Calculated properties

r²SCAN run on amorphous indium gallium zinc oxide with an atomic ratio of In:Ga:Zn = 1:2:1, O atom (bonded to 1 In and 2 Ga; 3.62 Å from the defect) at an O vacancy (charge +2; the missing O was bonded to 1 In, 1 Ga and 1 Zn; nearest metals Zn at 2.4 Å, Ga at 2.8 Å, In at 2.9 Å, Ga at 3.1 Å and Ga at 3.2 Å) (remark: such values missed their lab check; a learned potential made the glass) finished: quadrupole coupling C_Q of ¹⁷O = 5.11 MHz, field-gradient asymmetry η = 0.57
PBEsol on rescaled r2SCAN geometries run on copper (Cu) (Fm3̄m, cubic), Ir_Cu-C_i pair, supercell size: 108 sites (remark: not checked against measurements) finished: binding energy (of the most stable configuration found, positive if they attract) = 0.496 eV
rev-vdW-DF2 with HSE06 band edges run on Al₂SbAs (P4̄m2, tetragonal), interstitial phosphorus (Pᵢ), ordered alloy, elemental reference states for all atomic chemical potentials (remark: a lower state may be missing; not checked against measurements) finished: formation energy with Fermi level in mid gap = 2.13 eV, most stable charge with Fermi level in mid gap = 0.00 e
r²SCAN run on cobalt disilicide (CoSi₂) (Fm3̄m, cubic), helium diffusing interstitially, the diffusing helium pushes a host cobalt atom off its site and takes its place along the way (remark: not checked against measurements) finished: migration barrier for diffusion in three dimensions (without zero-point energy) = 2.46 eV, migration barrier for diffusion in three dimensions (with zero-point energy) = 2.44 eV